DFT results

| compound | system | functional | remark | result |
|---|---|---|---|---|
| slab model of the orthorhombic Pca21 Hf₀.₅Zr₀.₅O₂ (010) surface (free-standing, 8 cation layers) | polarization along c, alternating Hf and Zr planes, 2 O per 27 Å² cell on each surface replaced by 2 F each | one-shot HSE06 on r2SCAN+rVV10 orbitals and geometries | not checked against measurements | surface energy per unit area (mean of both faces, relative to the crystal and free HF and H2O at 0 K) -1.1 J m⁻²; excess energy over the bulk monoclinic (P21/c) polymorph and free HF and H₂O molecules at 0 K -153.0 meV per cation; ΔE_bulk of the parent phase relative to the m-phase (P21/c) 66.1 meV per cation; substitution energy per O replaced with 2 F, relative to the clean slab, with HF as reactant and H₂O as by-product (negative if exothermic) -2.396 eV; IP − IP_bare (each from the bulk valence band edge and averaged over both faces) 0.13 eV |
| slab model of the orthorhombic Pca21 HfO₂ (001) surface (free-standing, 6 cation layers) | polar c axis, 1 O replaced by N on the positive surface and 1 by F on the negative surface per 26 Å² cell | one-shot HSE06 on r2SCAN+rVV10 orbitals and geometries | not checked against measurements | surface energy per unit area (mean of both faces, relative to the crystal and free HF and NH3 and H2O at 0 K) 2.2 J m⁻²; energy relative to the bulk monoclinic (P21/c) phase and free HF and NH3 and H2O at 0 K 675.3 meV per cation; ΔE_bulk of the parent phase relative to the m-phase (P21/c) 71.9 meV per cation |
| free-standing (101) slab of monoclinic (P21/c) ZrO₂ with 5 cation layers | pristine surface | r2SCAN on r2SCAN+rVV10 geometries | not checked against measurements | surface energy per unit area (mean of both faces) 1.7 J m⁻²; energy with respect to the bulk monoclinic (P21/c) phase 871.3 meV per cation; magnitude of the vacuum potential step across the slab 0.00 eV |